Computed values

Task: estimate the r2SCAN+D3(BJ) result for Ti substituting for V (next to 3 F and 3 O) in V4O3F5 (Imm2) (1 in 12).
Answer: net spin moment of the cell 26 μB and largest spin moment on one atom 2.046 μB

Task: estimate the DFT-HSE06 result for the Ti_V defect in a sheet of VSe5 (1 in 6).
Answer: net spin moment of the cell 4.834 μB and largest spin moment on one atom 1.412 μB